DFT results

| Compound | Symmetry | Case | Theory | Remark | Change in the rigid work of separation per He atom (from the pure crystal's) [eV] | Peak traction (in rigid separation, estimated at r2SCAN's peak opening) [GPa] | Relative change in the peak traction (from the pure crystal's, estimated at r2SCAN's peak opening) [%] |
|---|---|---|---|---|---|---|---|
| Al (aluminium) | Fm-3m | (111) cleavage through a layer of interstitial He, helium sheet concentration 3.63/nm², equivalent to 1 in every 4 primitive planar cells, neutral supercell, split at an interlayer distance of 2.30 Å | PBEsol on rescaled r2SCAN geometries | not checked against measurements; the guests by themselves already part the crystal | -2.20 | 4.17 | -65.6 |
| Cu (copper) | Fm-3m | (111) cleavage through a layer of interstitial He, helium sheet concentration 4.52/nm², equivalent to 1 in every 4 primitive planar cells, neutral supercell, split at an interlayer distance of 2.06 Å | r2SCAN+rVV10 on r2SCAN geometries | not checked against measurements; the guests' form in the crystal is probably only metastable | -2.43 | 10.1 | -57.9 |